Simulation summary

With r2SCAN, we obtain for W substituting for Si in chalcopyrite ZnSiP2 (I-42d) (1 in 8) a calculated gap between filled and empty levels of 0.153 eV.
With HSE06, we obtain for As at the Se position in a sheet of cobalt(II) selenide (CoSe) (1 in 18) a calculated gap between filled and empty levels of 0.000 eV.
With CAM-B3LYP, we obtain for Al substituting for Ge in K2MnGeF6 (R-3) (1 in 4) (remark: doubtful) a calculated gap between filled and empty levels of 0.998 eV and a net spin moment of the cell of 19 μB.
With PBEsol0, we obtain for Co at the Se position in β-indium monoselenide (25% Co) a calculated gap between filled and empty levels of 0.000 eV.